HSE06 hybrid DFT predicts that a dangling bond on a Si atom bound to one O and two other Si atoms in the vicinity of the interface of HfO₂-capped nitrided SiO₂ on Si(001) (0.4 Å into the Si from interface 4, the lower (001) face of Si against SiO2, total charge 0, reaction: Si• + H2 → Si-H + H) (remark: one path at one site in one model; this method missed its lab check) has an asymptotic reaction energy (separated reactants to separated products) of 0.88 eV.